Computed values

According to r2SCAN+rVV10, Sn_3 on Si(111) terminated with 1 ML CH3, counted as one CH3 per top Si atom (most stable configuration found, no reaction with the surface) (remark: this method missed its lab check; may include a change of the surface itself) has an Eb/n relative to isolated adatoms (positive = attractive) of 1.58 eV, a dissociation energy for loss of one atom as an isolated adatom of 2.70 eV and a binding energy per atom relative to free atoms (positive = bound) of 2.00 eV.